Computed values

We ran DFT-r2SCAN on a neutral As-on-Ca antisite in CaScAsO (space group Pmma) (32-atom cell, from the pure elements) and found that its formation energy is 5.4 eV. When a neutral Al vacancy in CsAlCl4 (space group Pnma) (24-atom cell) is calculated with r2SCAN+D3(BJ)-ATM (remark: doubtful: the cell, or its vacuum, may be too small for this result), the calculated widest gap near the Fermi level is 2.948 eV and the calculated gap between filled and empty levels is 1.252 eV. When the (100) surface of Ga3Al2As5 (space group I-4m2) (6.0 Å film) is calculated with PET-MAD-S 1.6 (machine-learned potential), the surface energy is 0.8 J/m2. We ran DFT-PBEsol on orthorhombic V2ZrCrN4 (space group Pmmm, No. 47) (remark: doubtful) and found that its bulk modulus is 269 GPa. When the cubic LaAgInGa(110) surface (space group F-43m, No. 216) (12.6 Å thick film) is calculated with DFT-HSE06, the work function is 3.7 eV. We ran r2SCAN+rVV10 on Pb replacing Sn in tetragonal SrLa2Sn2 (space group P4/mbm, No. 127) (1-in-12 replacement) and found that its substitution energy is 0.2 eV. We ran DFT-HSE06 on monoclinic Ca2AlGeAs (space group P21/m, No. 11) and found that its shortest distance between two atoms is 2.522 Å. When VW7Mo4Pd4 (space group I4mm) is calculated with DFT-PBEsol (remark: doubtful: the average over energy may be far from the value at the Fermi level itself, and can even change the other way), the density of states within about 0.4 eV of the Fermi level is 0.721 states/eV per atom. When orthorhombic ordered Hf2.5Zr0.5AlC (space group Amm2, No. 38) is calculated with DFT-PBEsol, the volume is 17 Å³/atom. We ran DFT-HSE06 on orthorhombic Mg4MnNi7 (space group Cmm2, No. 35) (close dopant pair) and found that its density of states within about 0.4 eV of the Fermi level is 0.318 states/eV per atom and its largest spin moment on one atom is 3.889 μB. When CoCu3Sn6 (space group P21/c) is calculated with DFT (LDA) (remark: doubtful: it includes the strain energy of another functional's geometry), the formation energy is 0.0 eV/atom. We ran DFT-HSE06 on cubic Ti3AlC (space group Pm-3m, No. 221) and found that its calculated band gap is 0.0 eV. We ran HISS on Rh2AgZn3 (space group P4/mmm) and found that its density of states within about 0.2 eV of the Fermi level is 0.174 states/eV per atom. We ran DFT-PBEsol on a thin film exposing the (101) face of BaCaAsF (thickness t ≈ 8 Å (ordered-cell indices), Pb substitution at the outermost Ca sites) and found that its ionization potential is 3.8 eV. When the hexagonal CsCoF3(11-20) surface (space group P63/mmc, No. 194) (9.3 Å thick film) is calculated with DFT-HSE06, the electron affinity is 1.9 eV. We ran AM05 on a neutral Y interstitial in cubic BaY2O4 (space group Fd-3m, No. 227) (supercell size: 28 atoms, reference: pure elements) (remark: doubtful: it includes the strain energy of another functional's geometry) and found that its formation energy is 2.9 eV. When tetragonal RhNiCu4 (space group P4/mmm, No. 123) is calculated with DFT-r2SCAN, the elastic constant C33 is 207.4 GPa, the elastic constant C44 is 108.5 GPa, the Poisson's ratio (Hill average) is 0.353, the longitudinal speed of sound in a polycrystal is 5.255 km/s, the transverse speed of sound in a polycrystal is 2.504 km/s and the elastic Debye temperature is 368.8 K. We ran r2SCAN+D3(BJ)-ATM on a neutral H interstitial in Ca2AgIn5 (space group I4/mmm) (32-atom cell) and found that its density of states within about 0.4 eV of the Fermi level is 0.403 states/eV per atom. We ran DFT-HSE06 on the hexagonal AuInBi(11-20) surface (space group P63mc, No. 186) (4.5 Å thick film) and found that its calculated band gap is 0.0 eV. We ran DFT (LDA) on the (110) surface of La2Sb (space group Pnma) (8.1 Å film) and found that its density of states within about 0.2 eV of the Fermi level is 1.089 states/eV per atom. We ran DFT-PBEsol on Ag substituting for Pd in TaPd2 (space group Immm) (1 in 18) and found that its density of states within about 0.4 eV of the Fermi level is 0.571 states/eV per atom. We ran DFT-r2SCAN on Mn replacing Ti (site 2 of 2) in monoclinic Ti8GaC4 (space group C2/m, No. 12) (1-in-16 replacement) and found that its substitution energy is 2.0 eV. When cubic NbO (space group Pm-3m, No. 221) is calculated with PBEsol+U, the density of states within about 0.4 eV of the Fermi level is 0.412 states/eV per atom. We ran TM on a neutral O vacancy (site 3 of 3) in BaSn2O3 (space group Pca21) (24-atom cell) and found that its calculated widest gap near the Fermi level is 0.751 eV and its calculated gap between filled and empty levels is 0.751 eV.